First-principles data

r2SCAN+SOC predicts that Pd2Sn (10-10) (space group P-62m, no. 189) (6.4 Å film) (remark: doubtful: it includes the strain energy of another functional's geometry) has a surface energy per unit area of 1.31 J/m^2.
PBEsol predicts that HfTa2Al2 (101) (space group P4/mbm, no. 127) (10.8 Å film) has a surface energy per unit area of 2.46 J/m^2.